DFT results

| Formula | Space group | Method | ΔH_mix relative to CdHg₅S₆ (Pm) and CdHg₅Se₆ (Pm) [meV per atom] |
|---|---|---|---|
| Hg₅CdSeS₅ | Pm | GGA-PBE | 7.178 |